| Compound | Symmetry | Theory | Result |
|---|---|---|---|
| Ag2PdGaF6 | P-1 | r²SCAN | effective mass m_n* for electrons 22° away from [11−1] 0.57 m_e; electron effective mass m_e* (22° off the b-axis) 0.68 m_e; electron mass 15° off the c-axis 1.4 m_e |
| Sr5O(AsO4)3 | P63/m | r²SCAN | electron mass parallel to the c-axis 10 m_e |
| Ag3CoF6 | P21/c | r2SCAN+U | m_e*[100] 50 m_e |
| C17H13BrO2Se | P-1 | r2SCAN+rVV10 | electron mass 14° off the a-axis 1.4 m_e; effective mass m_n* for electrons 2° away from [101] 2.2 m_e; effective electron mass at 2° to the b* axis 4.5 m_e |